DFT results

At the r2SCAN+rVV10 level, atomic N adsorbed on Si(110), with one H on each top Si atom (coverage 0.80 per nm², reacted: NH (with H from the surface, on Si)) (remark: not checked against measurements; other products may be lower) shows a reaction energy for chemisorption from the gas, with reaction at the surface (negative = exothermic) of -4.41 eV.
According to ωB97M-V//r2SCAN+rVV10, Ti(NEtMe)4 adsorbed on α-cristobalite SiO2(101) with 4.9 single silanols per nm² (coverage 0.61 per nm², reacted: TiC12H33N4 (with H from the surface, on O)) (remark: the same calculation in r2SCAN+rVV10 missed its lab check; other products may be lower) has a reaction energy for chemisorption from the gas, with reaction at the surface (negative = exothermic) of -1.96 eV.
According to ωB97M-V//r2SCAN+rVV10, CO2 adsorbed on the amorphous Al2O3 surface carrying 7.2 OH per square nanometre (coverage 0.90 per nm², reacted: CHO3 (with OH from the surface, on Al)) (remark: not checked against measurements; one small patch, and a learned potential made the glass; the surface is metastable, as it has a lower form; other products may be lower) has a reaction energy for chemisorption from the gas, with reaction at the surface (negative = exothermic) of -0.67 eV.
According to vdW-DF2, SiH(NMe2)3 adsorbed on bare NiSi(010), in the setting Pnma, whose b is the shortest axis (coverage 0.89 per nm², reacted: split into SiC6H18N3 (on Si) and H (on Ni), 1 Si-H bond opened) (remark: not checked against measurements; the thin slab distorts; the surface is metastable, as it has a lower form; other products may be lower) has a reaction energy for chemisorption from the gas, with reaction at the surface (negative = exothermic) of -0.65 eV.
According to rev-vdW-DF2//r2SCAN+rVV10, HF bound to hydroxylated monoclinic HfO2(-111), areal OH densities: terminal 2.3/nm², bridging 2.3/nm² (coverage 0.76 per nm², reacted: split into F (on Hf) and H (on O), 1 F-H bond opened) (remark: not checked against measurements; other products may be lower) has a reaction energy for chemisorption from the gas, with reaction at the surface (negative = exothermic) of -1.64 eV.
According to r2SCAN+rVV10, SiF2 adsorbed on β-Si3N4(0001) with 6.0 NH2 and 6.0 NH per nm² (coverage 0.67 per nm², reacted: SiNH2F2 (with NH2 from the surface, on Si)) (remark: not checked against measurements; other products may be lower) has a reaction energy for chemisorption from the gas, with reaction at the surface (negative = exothermic) of -1.96 eV.
At the RPBE-D3//r2SCAN+rVV10 level, WOCl4 on clean Ge(100)-p(2×2) with buckled dimers (coverage 0.78 per nm², reacted: split into WOCl3 (on Ge) and Cl (on Ge), 1 W-Cl bond opened) (remark: the same calculation in r2SCAN+rVV10 missed its lab check; other products may be lower) shows a reaction energy for chemisorption from the gas, with reaction at the surface (negative = exothermic) of -2.08 eV.
At the r2SCAN+rVV10 level, SiMe3Cl adsorbed on hydroxylated monoclinic ZrO2(-111), with 4.5 bridging OH per nm² (coverage 0.75 per nm², reacted: split into SiC3H9 (on O) and Cl (on Zr), 1 Si-Cl bond opened) (remark: not checked against measurements; other products may be lower) shows a reaction energy for chemisorption from the gas, with reaction at the surface (negative = exothermic) of -1.93 eV.
At the HSE06-D3//r2SCAN+rVV10 level, NEt3 adsorbed on hydroxylated anatase TiO2(001), with 4.7 terminal OH per nm² (coverage 0.78 per nm², reacted: C6H16N (with H from the surface, unbound)) (remark: not checked against measurements; the real surface's reconstruction is left out; other products may be lower) shows a reaction energy for chemisorption from the gas, with reaction at the surface (negative = exothermic) of -1.43 eV.
At the rev-vdW-DF2 level, BCl3 adsorbed on W(110), with half a layer of O in threefold hollows (2×1) (coverage 0.88 per nm², reacted: split into BCl2 (on O) and Cl (on W), 1 B-Cl bond opened) (remark: not checked against measurements; other products may be lower) shows a reaction energy for chemisorption from the gas, with reaction at the surface (negative = exothermic) of -1.53 eV.
According to r2SCAN+rVV10, SiH4 adsorbed on Ir(111), with a quarter layer of O in fcc hollows (2×2) (coverage 0.98 per nm², reacted: split into SiH2 (on Ir and O) and 2 × H (on Ir), 2 Si-H bonds opened) (remark: not checked against measurements; other products may be lower) has a reaction energy for chemisorption from the gas, with reaction at the surface (negative = exothermic) of -2.61 eV.
At the RPBE-D3//r2SCAN+rVV10 level, SiH(NMe2)3 adsorbed on amorphous InGaZnO4 with 6.9 OH per nm² (coverage 0.86 per nm², reacted: split into SiC6H18N3 (on O) and H (on Ga), 1 Si-H bond opened) (remark: not checked against measurements; one small patch, and a learned potential made the glass; the surface is metastable, as it has a lower form; other products may be lower) shows a reaction energy for chemisorption from the gas, with reaction at the surface (negative = exothermic) of -2.10 eV.